Computed values

Q: What does r2SCAN meta-GGA give for Fe1 Ga5 U1 in P4/mmm, tetragonal?
A: The magnetization M is 0.00 μ_B/atom.

Task: estimate the r2SCAN meta-GGA result for Ag2HgSnTeSe3 in P1.
Answer: enthalpy of formation -0.26 eV atom⁻¹

Q: What does r²SCAN+rVV10 give for Sn$_{3}$BaS$_{4}$ in Pm, No. 6?
A: The hydrogenic donor binding energy is 11.4 meV, the a$_{B}$* of a hydrogen-like donor is 25.3 Å and the static dielectric constant for point-charge screening is 23.8.

Q: What does r²SCAN+rVV10 give for the (102) surface of Sc3InS in Pnma?
A: The specific surface energy is 1.39 J m-2.

Task: estimate the HSE06 hybrid DFT result for 2H-MoS2 in P63/mmc.
Answer: computed bandgap 1.44 eV

Task: estimate the r2SCAN meta-GGA result for MnGe$_{2}$ in I4/mcm, No. 140.
Answer: minimum anti-site pair energy 1.00 eV

Task: estimate the r2SCAN meta-GGA result for In8Mo(PF6)7F6 in P-1.
Answer: volumetric mass density 3.65 g/cm³, ΔE vs. competing phases 74 meV atom⁻¹ and cohesive energy (E$_{coh}$) 4.03 eV atom⁻¹

Q: What does DFT-LDA give for the (11-1) surface of Ca2Pt2Ga in C2/c?
A: The vacuum work function is 3.42 eV.

Q: What does r2SCAN meta-GGA give for interstitial C in W7Mo in Im-3m?
A: The binding energy of an extra carbon atom to the host lattice is -1.98 eV, the relaxation volume of one C interstitial is 8.9 Å3 and the change in total magnetic moment of the cell on adding one C atom is 0.00 Bohr magnetons.

Task: estimate the r2SCAN meta-GGA result for the (11-20) surface of Sc6NiTe2 in P-62m.
Answer: specific surface energy 0.98 J m-2

Task: estimate the r2SCAN meta-GGA result for Zn3Al2Se6 in C2.
Answer: energy gain upon hole self-trapping 0.29 eV and ε$_{STH}$ − ε$_{VBM}$ 0.99 eV

Q: What does r2SCAN meta-GGA give for WTi$_{3}$Bi$_{6}$O$_{18}$ in P1, No. 1?
A: The enthalpy of formation is -2.15 eV atom⁻¹.

Task: estimate the r2SCAN meta-GGA result for an interstitial Ar atom in SnNi$_{2}$ in P6$_{3}$/mmc, No. 194 (remark: for that concentration alone, with the framework broken).
Answer: binding energy of an extra argon atom to the host lattice -6.11 eV

Task: estimate the optB86b-vdW result for a (11-20)-oriented surface of Au$_{2}$PdTe$_{6}$ in P-31m, No. 162.
Answer: vacuum work function 4.78 eV

Task: estimate the r2SCAN meta-GGA result for Ti$_{5}$ON$_{4}$ in Immm, No. 71.
Answer: volumetric mass density 5.42 g/cm³, ΔE vs. competing phases 35 meV atom⁻¹, cohesive energy (E$_{coh}$) 6.62 eV atom⁻¹ and DOS at E$_{F}$ 0.50 per eV per atom

Q: What does r2SCAN meta-GGA give for VNdO$_{4}$ in I4$_{1}$/amd, No. 141?
A: The volumetric mass density is 4.93 g/cm³ and the ΔE vs. competing phases is -251 meV atom⁻¹.